First-principles data

Ir3Sn2Ge2 (No. 12), 119Sn Mössbauer spectrum | r²SCAN | isomer shift against CaSnO3 or SnO2 (Sn) 1.79 mm/s | quadrupole splitting (Sn) -1.39 mm/s | field gradient Vzz (Sn) 15.6 ×10²¹ V/m² | field gradient's asymmetry (Sn) 0.68
Ca2PtSn (P21/m), 119Sn Mössbauer spectrum | r²SCAN | isomer shift against CaSnO3 or SnO2 (Sn) 1.82 mm/s | quadrupole splitting (Sn) -0.40 mm/s | field gradient Vzz (Sn) 4.83 ×10²¹ V/m² | field gradient's asymmetry (Sn) 0.20
K2MgSnS4 (No. 82), 119Sn Mössbauer spectrum | r2SCAN+rVV10 | isomer shift against CaSnO3 or SnO2 (Sn) 1.26 mm/s | quadrupole splitting (Sn) -0.49 mm/s | field gradient Vzz (Sn) 5.93 ×10²¹ V/m² | field gradient's asymmetry (Sn) 0.00
K2TlSnCl5 (No. 36), 119Sn Mössbauer spectrum | r2SCAN+rVV10 | isomer shift against CaSnO3 or SnO2 (Sn) 3.93 mm/s | quadrupole splitting (Sn) 0.86 mm/s | field gradient Vzz (Sn) -9.97 ×10²¹ V/m² | field gradient's asymmetry (Sn) 0.50
Ca5Cu2Sn (No. 140), 119Sn Mössbauer spectrum | r²SCAN | isomer shift against CaSnO3 or SnO2 (Sn) 1.85 mm/s | quadrupole splitting (Sn) -0.25 mm/s | field gradient Vzz (Sn) 2.99 ×10²¹ V/m² | field gradient's asymmetry (Sn) 0.00
Eu3SnI8 (No. 166), 119Sn Mössbauer spectrum | r2SCAN+rVV10 | isomer shift against CaSnO3 or SnO2 (Sn) 4.06 mm/s | quadrupole splitting (Sn) -0.10 mm/s | field gradient Vzz (Sn) 1.24 ×10²¹ V/m² | field gradient's asymmetry (Sn) 0.00
MgAu3Sn (No. 59), 119Sn Mössbauer spectrum | r²SCAN | isomer shift against CaSnO3 or SnO2 (Sn) 2.43 mm/s | quadrupole splitting (Sn) 0.51 mm/s | field gradient Vzz (Sn) -6.07 ×10²¹ V/m² | field gradient's asymmetry (Sn) 0.28
CaPd2Sn (R-3m), 119Sn Mössbauer spectrum | r²SCAN | isomer shift against CaSnO3 or SnO2 (Sn) 1.65 mm/s | quadrupole splitting (Sn) -1.77 mm/s | field gradient Vzz (Sn) 21.3 ×10²¹ V/m² | field gradient's asymmetry (Sn) 0.00